Calculated properties

crystal; space group; method; remark; energy relative to the composition-weighted average of Ca2SiO4 and Ca2GeO4 in their I4/mmm forms [meV atom⁻¹]
Ca4SiGeO8; Cmmm, No. 65; PBE0; doubtful: it includes the strain energy of another functional's geometry; 0.796